Calculated properties

According to r²SCAN, monoclinic CuTa2O6 (copper(II) tantalate) (C2/m, #12) has a spacing between the uppermost valence band and the next one of like spin of 0.37 eV.
According to r2SCAN+rVV10, cubic N2H8PtBr6 (Fm-3m, #225) has a splitting of the top two valence bands of 0.00 eV.
At the r²SCAN level, orthorhombic Ni8La2As (Amm2, #38) shows an E_form of -0.38 eV per atom.
At the r²SCAN level, tetragonal Pb4Tl3 (I4/mmm, #139) shows a product of resistivity and electron mean free path along the least favourable axis of 17.0 ×10⁻¹⁶ Ω m².
According to HSE06, UGeMoO6 (P42nm) has a theoretical E_gap of 1.89 eV.
At the r2SCAN+rVV10 level, monoclinic (NO2)AsF6 (nitronium hexafluoroarsenate) (C2/m, #12) shows a theoretical minimum direct energy gap of 4.20 eV.
At the r2SCAN+U level, monoclinic Zn3Fe2Se6O18 (P2_1/c, #14) shows a spacing between the uppermost valence band and the next one of like spin of 0.01 eV.
At the r²SCAN level, orthorhombic HfAg2CaF8 (Pmmm, #47) shows a hole effective mass along the b axis of 5.6 mₑ and a m*_h,a of 36 mₑ.
According to r²SCAN, monoclinic ThWO7Te (P2_1/c, #14) has a linear pressure coefficient of E_g of -54.6 meV/GPa, a theoretical dE_g/d ln V of 5.44 eV, a theoretical logarithmic volume derivative of the minimum direct bandgap of 5.44 eV and an incompressibility K of 99.7 GPa.
At the r2SCAN+U level, trigonal Mo3YLiO8 (P3m1, #156) shows a mean net atomic charge of Li from Bader analysis of 0.88 e, a mean net atomic charge of Y from Bader analysis of 2.34 e, a mean net atomic charge of Mo from Bader analysis of 2.31 e and a mean net atomic charge of O from Bader analysis of -1.27 e.
At the HSE06 level, NaAuSe2 (P21/c) shows a theoretical minimum direct energy gap of 1.73 eV, a theoretical fundamental gap including spin–orbit effects of 1.57 eV and a theoretical E_g^dir (with SOC) of 1.72 eV.
At the r²SCAN level, monoclinic Au6NbTi (C2/m, #12) shows a mean net atomic charge of Ti from Bader analysis of 1.58 e, a mean net atomic charge of Nb from Bader analysis of 1.54 e and a mean net atomic charge of Au from Bader analysis of -0.52 e.
According to r²SCAN, tetragonal CuPd5P (P4/mmm, #123) has a product of resistivity and electron mean free path along the least favourable axis of 12.2 ×10⁻¹⁶ Ω m².
At the r²SCAN level, tetragonal RuCoZr2 (P4/mmm, #123) shows a slope of ln(magnetic moment) vs. ln(volume) of 1.78 and an incompressibility K of 160 GPa.
According to r²SCAN, Ca2(BO3)(OH)·H2O (P1) has an electron band mass of 0.55 mₑ.
At the r²SCAN level, tetragonal VAg2TlS4 (I-42m, #121) shows an E_form of -0.56 eV per atom.
According to r²SCAN, rhombohedral SrY3B4O12 (R32, #155) has a DOS at E_F of 0.45 per eV per atom.
According to r2SCAN shifted to the HSE06 gap+SOC, triclinic Bi2NaCl7 (P-1, #2) has a photon energy at which the direct absorption coefficient reaches 1 μm⁻¹ of 3.64 eV, a theoretical absorption onset relative to the band gap of 0.17 eV, a photon energy at which the direct absorption coefficient reaches 10 μm⁻¹ of 3.69 eV, a 589 nm absorption coefficient due to k-conserving transitions of 0.00 per μm and a η_max of an ideal 0.5 μm thick solar cell (direct transitions only) of 0.7 %.
According to r2SCAN+rVV10 shifted to the HSE06 gap, orthorhombic Sn3RbAs3 (Pnma, #62) has a refractive index at 589 nm for light polarized along a of 3.90, a real part of the refractive index for E ∥ b at 589 nm of 5.17 and a refractive index n in the crystallographic c direction at λ = 589 nm of 4.24.
At the r2SCAN+rVV10 level, MnRhSe4 (P2/m) shows an average volume of manganese atoms by Bader partitioning of 10.4 Å3, an average volume of rhodium atoms by Bader partitioning of 15.2 Å3 and an average volume of selenium atoms by Bader partitioning of 23.5 Å3.
According to r2SCAN+rVV10, CrSeBr (Pmmn) has an electric field gradient V_zz at Br of -21.3 ×10²¹ V/m², a quadrupole asymmetry parameter for bromine of 0.16, a Br NQCC (absolute value) of 159 MHz and a highest ν_NQR(Br) of 79.8 MHz.
According to r²SCAN, rhombohedral Rh4B3 (R-3m, #166) has an elastic modulus c11 of 389 GPa, an elastic modulus c12 of 214 GPa, an elastic modulus c13 of 236 GPa, an elastic modulus c33 of 292 GPa, an elastic modulus c44 of 156 GPa and an elastic modulus c14 of -27.9 GPa.
According to r²SCAN, Rb3Ca2NpO6 (C2/m) has an effective density of states at the valence band edge at 300 K of 9.1e+20 cm⁻³, a spacing between the uppermost valence band and the next one of like spin of 0.50 eV and a separation of the valence-band edges of the two spin channels of 2.06 eV.
At the HSE06 level, CsNaTe (P4/nmm) shows a theoretical minimum direct energy gap of 2.99 eV, a theoretical fundamental gap including spin–orbit effects of 2.62 eV and a theoretical E_g^dir (with SOC) of 2.73 eV.